Simulation summary

When Ta2BeCo3 in R-3m, rhombohedral is calculated with r2SCAN+rVV10, the density of electronic states g(E) within roughly 0.2 eV on either side of the Fermi level is 0.854 states/eV per atom. We ran DFT (r2SCAN) on Ti7InN2 in Fm-3m, cubic and found that its density of electronic states g(E) within roughly 0.2 eV on either side of the Fermi level is 1.039 states/eV per atom. When AgCuAl6 in P4/mmm, tetragonal is calculated with PBEsol+SOC, the density of electronic states g(E) within roughly 0.2 eV on either side of the Fermi level is 0.357 states/eV per atom. We ran r2SCAN+SOC on Sc4Pt3 in R-3m and found that its density of electronic states g(E) within roughly 0.2 eV on either side of the Fermi level is 0.485 states/eV per atom. We ran DFT-PBEsol on NbGe in P63/mmc, hexagonal (on the lattice of HfGe) and found that its density of electronic states g(E) within roughly 0.2 eV on either side of the Fermi level is 1.017 states/eV per atom, its mean Fermi velocity ⟨vF⟩ is 4.068 10⁵ m/s, its intraband plasma frequency ωp (isotropic average) is 5.383 eV, its bare in-plane plasma frequency ωp,ab is 4.922 eV, its Drude plasma energy ħω_p along the c axis is 6.202 eV and its ⟨ρλ⟩ (orientational average) is 8.070 10⁻¹⁶ Ω m². We ran DFT (LDA) on Pt3AuZn4 in P4/mmm, tetragonal and found that its density of electronic states g(E) within roughly 0.2 eV on either side of the Fermi level is 0.236 states/eV per atom. When D022 HfAl3 is calculated with hybrid DFT (HSE06), the density of electronic states g(E) within roughly 0.2 eV on either side of the Fermi level is 0.257 states/eV per atom and the mean Fermi velocity ⟨vF⟩ is 8.129 10⁵ m/s. We ran MS-PBEl on C15 TiCo2 in Fd-3m and found that its density of electronic states g(E) within roughly 0.2 eV on either side of the Fermi level is 1.354 states/eV per atom.